Computed values

Compound	Space group	Case	Functional	Remark	Result
B3 AlAs	-	Ti$_{\mathrm{Al}}$ defect, in its lowest form at each charge	DD-r2SCAN	not checked against measurements	(+/0) donor level above the valence band 0.83 eV; pressure coefficient of the energy separation from the VBM up to the (+1/0) level 16 meV/GPa; pressure coefficient of the energy separation from the (+1/0) level up to the CBM -34 meV/GPa
1L-WSe$_2$	-	one impact of a neutral 5 eV H atom, incident along the normal, on a line that passes 0.51 Å from Se at the top and 1.48 Å from W 1.7 Å below the top, slab at 0 K, depths below the host's highest atom, negative above it	r2SCAN molecular dynamics	one trajectory, not a mean	instantaneous slab kinetic energy (t = 0.3 fs) 0.00 eV; instantaneous slab kinetic energy (t = 2.3 fs) 0.00 eV; instantaneous slab kinetic energy (t = 4.3 fs) 0.00 eV; instantaneous slab kinetic energy (t = 6.4 fs) 0.00 eV; instantaneous slab kinetic energy (t = 7.8 fs) 0.03 eV; instantaneous slab kinetic energy (t = 9.3 fs) 0.12 eV
a single Co adatom on Ir(111) under 1.5% of biaxial compression	-	-	DFT (PBEsol)	the same calculation in r2SCAN+rVV10 missed its lab check on metal adatoms	adatom adsorption energy E$_{ads}$ (gas-phase atom as zero, negative if bound) -4.541 eV
Cu2O	Pn-3m	Mg on Cu's site next to a vacancy of O, charge -1	DFT (r2SCAN)	such values missed their lab check, which had only other elements	Cu 2p initial-state CLS (binding-energy scale, perfect-crystal reference) of one atom at a distance of 1.1 Å from the defect centre -0.83 eV; Cu 2p initial-state CLS (binding-energy scale, perfect-crystal reference) of one atom at a distance of 2.4 Å from the defect centre -1.12 eV; Cu 2p initial-state CLS (binding-energy scale, perfect-crystal reference) of one atom at a distance of 2.8 Å from the defect centre -0.51 eV; Cu 2p initial-state CLS (binding-energy scale, perfect-crystal reference) of one atom at a distance of 3.0 Å from the defect centre -0.59 eV; Cu 2p initial-state CLS (binding-energy scale, perfect-crystal reference) of one atom at a distance of 3.1 Å from the defect centre -0.38 eV; Cu 2p initial-state CLS (binding-energy scale, perfect-crystal reference) of one atom at a distance of 3.2 Å from the defect centre -0.91 eV
In$_{0.5}$Ga$_{0.5}$As(110) surface without adsorbates	-	recoil ejection of As from the surface, kick 25° from the outward normal at a random open azimuth to the As atom, which has 2 As-In and 1 As-Ga bonds to the surface and is outermost, 1.46 nm² cell at 0 K, one trajectory after a recoil of 7.719 eV	r2SCAN molecular dynamics	-	potential energy change at 13.31 fs 0.90 eV; potential energy change at 26.93 fs 2.53 eV; potential energy change at 46.17 fs 4.12 eV; potential energy change at 65.87 fs 4.44 eV; potential energy change at 91.4 fs 4.73 eV; potential energy change at 119.95 fs 5.06 eV
non-crystalline In–Ga–Zn oxide with [In]:[Ga]:[Zn] = 1:3:6	-	O atom (bonded to 1 Ga and 3 Zn; 3.91 Å from the defect) at interstitial H (charge +1; as a hydroxyl; nearest metals Ga at 2.4 Å, Ga at 2.5 Å, Zn at 2.8 Å, In at 3.4 Å and Zn at 3.5 Å)	DFT (r2SCAN)	not checked against measurements; a learned potential made the glass; without the cell's charged background, about 0.2 eV higher per unit of positive charge; with the core hole its sign may differ	O 1s XPS binding energy shift (initial-state approximation) referenced to the mean of all O sites in the defect-free film 0.64 eV; change in the atom's initial-state O 1s binding energy on introducing the defect 0.25 eV
elementary step Mo(C$_6$H$_6$)(CO)$_3$(ads) → Mo(cyclo[CCHCHCHCHCH])(CO)$_3$(ads) + H(ads) on Mo(110) precovered with 9.1 CO nm⁻²	-	1.75 nm² cell	rev-vdW-DF2	the barrier may be too high, as the path starts above the reactants' lowest state	C-H bond length in the transition state (breaking bond) 1.51 Å; magnitude of the TS imaginary frequency with the slab atoms held fixed 960 1/cm; net adsorbate charge at the transition state from Bader analysis -1.60 e; zero-point energy contribution to the forward activation barrier -0.19 eV
PtF$_6$ adsorbate on the Si-terminated (011) surface of PtSi (axis setting b < a < c) precovered with 2.5 H atoms per nm²	-	1.58 nm² cell	rev-vdW-DF2	it may split as it lands	total net Bader charge summed over the adsorbate atoms -1.89 e; ΔΦ$_{ads}$ 1.33 eV; top harmonic vibrational frequency of the adsorbed species 604 1/cm
clean adatom-covered Si(111)-(2×2) surface	-	reaction H2Se(g) → SeH* + H* (dissociative adsorption; SeH goes to the Si adatom and H to the Si rest atom) at an adatom and the nearest rest atom (bare Si and bare Si), 1.54 nm² cell	r2SCAN+rVV10	its electronic state is in doubt; the surface has already gained unpaired spins	ZPE shift of the initial-state adsorption energy (before reaction) 0.07 eV
4H-SiC	P6$_3$mc	F$_{\mathrm{C}}$–F$_{\mathrm{i}}$, on the quasi-cubic site of C, net spin 1 μB at charge +1 and 0 μB at charge 0	DD-r2SCAN	-	(+/0) donor level above the valence band 2.95 eV; (+/0) donor level below the conduction band 0.56 eV
a-InGaZnO$_4$ (low density, 4.75 g/cc)	-	O vacancy holding one H (charge 0; as H on metal; the missing O was bonded to 1 Ga and 2 Zn; nearest metals Ga at 1.7 Å, Zn at 2.8 Å, Zn at 2.8 Å, In at 3.0 Å and In at 3.6 Å)	DFT (r2SCAN)	not checked against measurements; a learned potential made the glass; this form is never the stable one in HSE06	standard deviation σ of the entire In, Ga and H hyperfine pattern in ESR 705.5 mT; standard deviation σ of the entire In, Ga and H hyperfine pattern in ESR after removing the nucleus with the largest contribution 4.6 mT; effective fraction of the ~170-atom cell over which the spin is delocalised (participation ratio) 0.018
c-[C(CH$_2$CH$_3$)CH$_2$CH$_2$CH$_2$CH] adsorbed on Ni$_2$Al$_3$(10-11) with Al termination	-	-	optB88-vdW//rev-vdW-DF2	the same calculation in rev-vdW-DF2 missed its lab check on binding energies	Gibbs adsorption energy within the harmonic approximation at 200 °C and 10 Pa -0.33 eV; Gibbs adsorption energy within the harmonic approximation at 300 °C and 10 Pa -0.04 eV; Gibbs adsorption energy within the harmonic approximation at 400 °C and 10 Pa 0.24 eV
2H-AlN	-	K$_{\mathrm{Al}}$ defect, charge +1, spin 3/2, about C3v symmetry	PBEsol on HSE06 geometries	a state with opposed spins is lower; the ground state is unsure	integrated spin density summed over all Al sites 0.05 electrons; integrated spin density summed over all K sites 0.14 electrons; integrated spin density summed over all N sites 2.81 electrons
SiMe3Cl adsorbed on GaN(0001), with H on three in four of the top Ga atoms	-	coverage 0.95 per nm², intact	ωB97M-V//r2SCAN+rVV10	not checked against measurements; the slab has an unscreened polarization field; at best metastable, as a reacted form is lower in r2SCAN+rVV10; a bond of the surface opens	E$_{ads}$ (negative for stable adsorption) -1.16 eV
zinc-blende ZnS	-	Sc$_{\mathrm{Zn}}$ defect, net spin 0 μB at charge +1 and 1 μB at charge 0	DD-r2SCAN	such values missed their lab check	FWHM at 0 K of the luminescence from electron capture by a centre of charge +1 0.25 eV; emission linewidth at 0 K for hole capture by the 0 charge state 0.26 eV
reaction Co(Me-amd)2* → Co(CH3NC(CH3)NCH2)(Me-amd)* + H* on Co/Si-terminated CoSi2(110)	-	Me-amd: N,N'-dimethylacetamidinate	optB88-vdW//rev-vdW-DF2	this method puts whole depositions too far uphill	reaction energy with each species adsorbed separately -0.26 eV
Rh(acac)(CO)$_2$ adsorbate on rhodium (211) with an Al precoverage of 5.6 per nm²	-	1.78 nm² cell, acac: acetylacetonate	rev-vdW-DF2	it may split as it lands	d$_{min}$(Rh_ads-Rh_surf) 2.70 Å; d(O_ads–Al_surf), shortest 1.90 Å; d(C_ads–Rh_surf), shortest 1.95 Å; largest Rh-C bond length inside the adsorbate 2.26 Å; longest C–C bond in the adsorbed species 1.50 Å; largest C-O bond length inside the adsorbate 1.40 Å
decomposition of adsorbed Hf(HBr)(NH)Br$_3$ to adsorbed Hf(NH)Br$_3$ and adsorbed HBr on Hf/N-terminated HfN(100)	-	-	harmonic transition-state theory on rev-vdW-DF2	this method missed its lab check on barriers; freeing the products takes more than this barrier; only an estimate, as no saddle converged; a reactant or product has no intact minimum	decadic logarithm of the forward rate coefficient in s⁻¹ at 200 °C 9.8; decadic logarithm of the forward rate coefficient in s⁻¹ at 300 °C 10.3; decadic logarithm of the forward rate coefficient in s⁻¹ at 400 °C 10.7
CoSi	P2$_1$3	Cl$_{\mathrm{i}}$ defect, most stable site, Cl next to 2 Co and 2 Si, host Si displaced off the lattice sites	DFT (r2SCAN)	rough, from a coarse k-mesh	defect relaxation volume 24.3 Å3
Si2N2O	-	recoiling O atom, sinoite structure, axes c < b < a, bonded to 2 Si, 200-atom cell at 0 K, kicked about 3° off [010], 74° from pointing at a bonded neighbour, on a line that passes 1.6 Å from the Si atom 0.4 Å ahead, one trajectory after a recoil of 18.8 eV	r2SCAN molecular dynamics	-	PE at 2.99 fs, referenced to the perfect lattice 0.63 eV; PE at 3.74 fs, referenced to the perfect lattice 0.95 eV; PE at 6 fs, referenced to the perfect lattice 2.30 eV; PE at 8.33 fs, referenced to the perfect lattice 4.39 eV; PE at 12.53 fs, referenced to the perfect lattice 8.36 eV; PE at 18.79 fs, referenced to the perfect lattice 10.80 eV
In-Ga-O in the amorphous phase (In:Ga at. ratio 2:1)	-	In atom (bonded to 6 O; to 5 O without the defect; 3.93 Å from the defect) at interstitial H (charge -1; as H on metal; nearest metals In at 1.8 Å, In at 2.0 Å, Ga at 2.7 Å, In at 3.5 Å and In at 3.6 Å)	LAK on r2SCAN geometries	such values missed their lab check, which had only other elements; a learned potential made the glass; usually not the lowest form at this charge; includes a lasting rearrangement of the glass	¹¹⁵In C_Q 92 MHz
TaC	Fm-3m	in shear on (001) along [110], other stresses relaxed	DFT (PBEsol)	-	shear component of the Cauchy stress at an imposed shear strain of 1.4% 2.58 GPa; shear component of the Cauchy stress at an imposed shear strain of 3.5% 6.52 GPa; shear component of the Cauchy stress at an imposed shear strain of 7% 12.9 GPa; shear component of the Cauchy stress at an imposed shear strain of 10.5% 18.8 GPa; shear component of the Cauchy stress at an imposed shear strain of 14% 24.7 GPa; shear component of the Cauchy stress at an imposed shear strain of 17.5% 29.7 GPa
one Zr atom on free-standing monolayer 1T-HfSe2 with two Se vacancies, one in each face and as close as they can be	-	at the transition state for passing through	r2SCAN+rVV10	the spin state depends on the k-mesh	site-projected moment of Zr (Hirshfeld scheme) 1.68 Bohr magnetons; total spin moment of the cell 2 Bohr magnetons
surface-fluorinated bixbyite In$_2$O$_3$(111) (F coverage: 3.4 atoms/nm²)	-	reaction In* + 3 F* + 3 CH3COOH(g) → In vacancy + In(CH3COO)3(g) + 3 HF(g) at a top In atom (originally bonded to 3 O and 3 F), 1.78 nm² cell	r2SCAN+rVV10	this method missed its lab check on which materials etch	overall reaction energy per atom removed 5.06 eV